Simulation summary

harmonic transition-state theory on optB88-vdW//rev-vdW-DF2 run on the reaction CH2CHCCH* → CH2CHCC* + H* on Mo(321) (remark: the same calculation in rev-vdW-DF2 missed its lab check on barriers) finished: log10 k_fwd (s⁻¹) at 200 °C = 4.6, log10 k_fwd (s⁻¹) at 300 °C = 6.2, log10 k_fwd (s⁻¹) at 400 °C = 7.3, log10 of the reverse rate constant in s⁻¹ at 300 °C, per site at unit coverages = 4.1, log10 of the probability of reaction per surface impingement from the gas at 300 °C = 0.0
harmonic transition-state theory on RPBE//rev-vdW-DF2 run on surface reaction W(C2H5)F4_ads → W(C2H5)F3_ads + F_ads on single-crystal W(110) (remark: no saddle, as the path falls straight to the products) finished: log10 k_fwd (s⁻¹) at 200 °C = 12.0, log10 k_fwd (s⁻¹) at 300 °C = 12.1, log10 k_fwd (s⁻¹) at 400 °C = 12.2, log10 of the reverse rate constant in s⁻¹ at 300 °C, per site at unit coverages = 7.0